We ran r²SCAN on defect-spinel aluminum sulfide (at T = 600 K) and found that its lattice thermal conductivity (a) is 3.2 W/(m K), its lattice thermal conductivity (b) is 3.2 W/(m K) and its lattice thermal conductivity (c) is 3.1 W/(m K).
We ran r²SCAN on potassium plumbate (K2PbO3) [Pnma] (at T = 300 K) and found that its lattice thermal conductivity (a) is 2.4 W/(m K), its lattice thermal conductivity (b) is 1.4 W/(m K) and its lattice thermal conductivity (c) is 0.98 W/(m K).
When Er2(SeO3)3 [P-1] (at 300 K) is calculated with r²SCAN, the lattice thermal conductivity (a) is 2.4 W/(m K), the lattice thermal conductivity (b) is 1.8 W/(m K) and the lattice thermal conductivity (c) is 1.8 W/(m K).
We ran r²SCAN on Zr2Pt2GaBi [I-42d] (at T = 600 K) and found that its lattice thermal conductivity is 4.3 W/(m K), its isotopically pure lattice thermal conductivity is 4.3 W/(m K), its lattice thermal conductivity in 100 nm grains is 2.7 W/(m K), its lattice thermal diffusivity is 2.2 mm²/s, its isochoric heat capacity is 1.92 MJ/(m³ K) and its heat capacity weighted anharmonic linewidth percent of frequency is 1.2.
When potassium yttrium polyphosphate (KYP4O12) [C2/c] (at T = 300 K) is calculated with r²SCAN, the lattice thermal conductivity (a) is 1.4 W/(m K), the lattice thermal conductivity (b) is 1.3 W/(m K) and the lattice thermal conductivity (c) is 1.3 W/(m K).
When Cs2LiAsO4 [Cmc2_1] (at T = 300 K) is calculated with r²SCAN, the lattice thermal conductivity is 1.0 W/(m K), the isotopically pure lattice thermal conductivity is 1.0 W/(m K), the lattice thermal conductivity in 100 nm grains is 0.86 W/(m K), the lattice thermal diffusivity is 0.57 mm²/s, the isochoric heat capacity is 1.76 MJ/(m³ K) and the heat capacity weighted anharmonic linewidth percent of frequency is 4.7.
We ran r²SCAN+rVV10 on Sr4TeSe3 [P2/c] (at 600 K) and found that its lattice thermal conductivity is 3.0 W/(m K), its isotopically pure lattice thermal conductivity is 3.0 W/(m K), its lattice thermal conductivity in 100 nm grains is 2.3 W/(m K), its lattice thermal diffusivity is 2.3 mm²/s, its isochoric heat capacity is 1.28 MJ/(m³ K) and its heat capacity weighted anharmonic linewidth percent of frequency is 2.4.
When sodium ferrite (NaFeO2) [Pna2_1] (at T = 300 K) is calculated with r²SCAN+U, the lattice thermal conductivity is 8.1 W/(m K), the isotopically pure lattice thermal conductivity is 8.1 W/(m K), the lattice thermal conductivity in 100 nm grains is 5.4 W/(m K), the lattice thermal diffusivity is 3.3 mm²/s, the isochoric heat capacity is 2.43 MJ/(m³ K) and the heat capacity weighted anharmonic linewidth percent of frequency is 1.8.
When BaY2Te4 [Pnma] (at T = 300 K) is calculated with r²SCAN+rVV10, the lattice thermal conductivity is 1.8 W/(m K), the isotopically pure lattice thermal conductivity is 1.8 W/(m K), the lattice thermal conductivity in 100 nm grains is 1.3 W/(m K), the lattice thermal diffusivity is 1.6 mm²/s, the isochoric heat capacity is 1.14 MJ/(m³ K) and the heat capacity weighted anharmonic linewidth percent of frequency is 1.3.
When indium manganite (MnInO3) [P6_3cm] (at T = 300 K) is calculated with r²SCAN+U, the lattice thermal conductivity is 5.8 W/(m K), the isotopically pure lattice thermal conductivity is 5.9 W/(m K), the lattice thermal conductivity in 100 nm grains is 4.0 W/(m K), the lattice thermal diffusivity is 2.1 mm²/s, the isochoric heat capacity is 2.79 MJ/(m³ K) and the heat capacity weighted anharmonic linewidth percent of frequency is 2.8.
We ran r²SCAN on Y3Sc2Al3O12 [Ia-3d] (at 300 K) and found that its lattice thermal conductivity is 6.0 W/(m K), its isotopically pure lattice thermal conductivity is 6.1 W/(m K), its lattice thermal conductivity in 100 nm grains is 3.7 W/(m K), its lattice thermal diffusivity is 2.3 mm²/s, its isochoric heat capacity is 2.56 MJ/(m³ K) and its heat capacity weighted anharmonic linewidth percent of frequency is 1.5. When it is measured, the thermal conductivity is 8.5 W/(m K) (garnet, 298 K, undoped).
We ran r²SCAN+rVV10 on In4AsP3 [Amm2] (at T = 300 K) and found that its lattice thermal conductivity (a) is 36 W/(m K), its lattice thermal conductivity (b) is 32 W/(m K) and its lattice thermal conductivity (c) is 34 W/(m K).
When Sr4BiO7 [P2_1] (at T = 300 K) is calculated with r²SCAN, the lattice thermal conductivity (a) is 1.5 W/(m K), the lattice thermal conductivity (b) is 1.4 W/(m K) and the lattice thermal conductivity (c) is 1.6 W/(m K).
We ran r²SCAN on Sr2Cu2ZrSe5 [C2/m] (at 300 K) and found that its lattice thermal conductivity (a) is 0.85 W/(m K), its lattice thermal conductivity (b) is 1.8 W/(m K) and its lattice thermal conductivity (c) is 0.68 W/(m K).
When RbKS [Pnma] (at T = 300 K) is calculated with r²SCAN+rVV10, the lattice thermal conductivity (a) is 0.90 W/(m K), the lattice thermal conductivity (b) is 1.0 W/(m K) and the lattice thermal conductivity (c) is 1.1 W/(m K).
When Sr3TiGe2O9 [P-3m1] (at 600 K) is calculated with r²SCAN, the lattice thermal conductivity is 4.5 W/(m K), the isotopically pure lattice thermal conductivity is 4.5 W/(m K), the lattice thermal conductivity in 100 nm grains is 4.0 W/(m K), the lattice thermal diffusivity is 1.3 mm²/s, the isochoric heat capacity is 3.43 MJ/(m³ K) and the heat capacity weighted anharmonic linewidth percent of frequency is 5.9.
We ran r²SCAN on Ge3O4 [P4_2/mbc] (at T = 300 K) and found that its lattice thermal conductivity (a) is 7.1 W/(m K), its lattice thermal conductivity (b) is 7.1 W/(m K) and its lattice thermal conductivity (c) is 15 W/(m K).
When RbEu2Br5 [I4/mcm] (at T = 300 K) is calculated with r²SCAN+rVV10, the lattice thermal conductivity is 0.68 W/(m K), the isotopically pure lattice thermal conductivity is 0.68 W/(m K), the lattice thermal conductivity in 100 nm grains is 0.60 W/(m K), the lattice thermal diffusivity is 0.52 mm²/s, the isochoric heat capacity is 1.30 MJ/(m³ K) and the heat capacity weighted anharmonic linewidth percent of frequency is 4.3.
When Y7ScO12 [C2/c] (at T = 600 K) is calculated with r²SCAN, the lattice thermal conductivity (a) is 4.8 W/(m K), the lattice thermal conductivity (b) is 4.8 W/(m K) and the lattice thermal conductivity (c) is 4.9 W/(m K).
We ran r²SCAN on Cd2(SeO3)F2 [Pnma] (at T = 300 K) and found that its lattice thermal conductivity (a) is 1.8 W/(m K), its lattice thermal conductivity (b) is 2.2 W/(m K) and its lattice thermal conductivity (c) is 1.6 W/(m K).
We ran r²SCAN+rVV10 on BaMgSe2 [Pnma] (at T = 300 K) and found that its lattice thermal conductivity (a) is 1.2 W/(m K), its lattice thermal conductivity (b) is 1.8 W/(m K) and its lattice thermal conductivity (c) is 0.91 W/(m K).
We ran r²SCAN on Mn5GaSe8 [F-43m] (at T = 300 K) (remark: metallic, and in good metals electrons carry most of the heat; the lattice part leaves out scattering by electrons, so may be too high) and found that its lattice thermal conductivity is 3.6 W/(m K), its isotopically pure lattice thermal conductivity is 3.6 W/(m K), its lattice thermal conductivity in 100 nm grains is 2.2 W/(m K), its lattice thermal diffusivity is 2.0 mm²/s, its isochoric heat capacity is 1.78 MJ/(m³ K) and its heat capacity weighted anharmonic linewidth percent of frequency is 2.1.
When Ba2Sn [Pnma] (at T = 600 K) is calculated with r²SCAN, the lattice thermal conductivity is 0.45 W/(m K), the isotopically pure lattice thermal conductivity is 0.45 W/(m K), the lattice thermal conductivity in 100 nm grains is 0.41 W/(m K), the lattice thermal diffusivity is 0.48 mm²/s, the isochoric heat capacity is 0.93 MJ/(m³ K) and the heat capacity weighted anharmonic linewidth percent of frequency is 6.4.
When spinel cadmium indate (at T = 600 K) is calculated with r²SCAN, the lattice thermal conductivity is 7.5 W/(m K), the isotopically pure lattice thermal conductivity is 7.6 W/(m K), the lattice thermal conductivity in 100 nm grains is 4.2 W/(m K), the lattice thermal diffusivity is 2.7 mm²/s, the isochoric heat capacity is 2.81 MJ/(m³ K) and the heat capacity weighted anharmonic linewidth percent of frequency is 3.3.
We ran r²SCAN+rVV10 on Ag2MgP2S6 [C2/c] (at T = 300 K) and found that its lattice thermal conductivity (a) is 2.1 W/(m K), its lattice thermal conductivity (b) is 1.7 W/(m K) and its lattice thermal conductivity (c) is 0.56 W/(m K).
When tetragonal silicon disulfide [I-42d] (at T = 300 K) is calculated with r²SCAN, the lattice thermal conductivity is 15 W/(m K), the isotopically pure lattice thermal conductivity is 15 W/(m K), the lattice thermal conductivity in 100 nm grains is 8.8 W/(m K), the lattice thermal diffusivity is 9.6 mm²/s, the isochoric heat capacity is 1.51 MJ/(m³ K) and the heat capacity weighted anharmonic linewidth percent of frequency is 0.54.
When MgMn3Se4 [Pmn2_1] (at T = 300 K) is calculated with r²SCAN+rVV10, the lattice thermal conductivity (a) is 7.3 W/(m K), the lattice thermal conductivity (b) is 7.5 W/(m K) and the lattice thermal conductivity (c) is 8.1 W/(m K).
When Y3IrO6 [R-3] (at T = 600 K) is calculated with r²SCAN, the lattice thermal conductivity is 4.2 W/(m K), the isotopically pure lattice thermal conductivity is 4.2 W/(m K), the lattice thermal conductivity in 100 nm grains is 3.1 W/(m K), the lattice thermal diffusivity is 1.4 mm²/s, the isochoric heat capacity is 2.88 MJ/(m³ K) and the heat capacity weighted anharmonic linewidth percent of frequency is 3.2.
When W3MoSe8 [P-6m2] (at 300 K) is calculated with r²SCAN+rVV10, the lattice thermal conductivity (a) is 56 W/(m K), the lattice thermal conductivity (b) is 56 W/(m K) and the lattice thermal conductivity (c) is 1.2 W/(m K).
We ran r²SCAN+U on Mg2InMoO6 [P1] (at T = 600 K) and found that its lattice thermal conductivity (a) is 3.3 W/(m K), its lattice thermal conductivity (b) is 3.3 W/(m K) and its lattice thermal conductivity (c) is 3.3 W/(m K).
When CaLaPS [R3m] (at T = 600 K) is calculated with r²SCAN+rVV10, the lattice thermal conductivity is 3.3 W/(m K), the isotopically pure lattice thermal conductivity is 3.3 W/(m K), the lattice thermal conductivity in 100 nm grains is 2.5 W/(m K), the lattice thermal diffusivity is 2.1 mm²/s, the isochoric heat capacity is 1.58 MJ/(m³ K) and the heat capacity weighted anharmonic linewidth percent of frequency is 2.6.
When Ba2VN3 [Cmce] (at T = 600 K) is calculated with r²SCAN, the lattice thermal conductivity is 1.2 W/(m K), the isotopically pure lattice thermal conductivity is 1.2 W/(m K), the lattice thermal conductivity in 100 nm grains is 1.2 W/(m K), the lattice thermal diffusivity is 0.59 mm²/s, the isochoric heat capacity is 2.10 MJ/(m³ K) and the heat capacity weighted anharmonic linewidth percent of frequency is 6.6.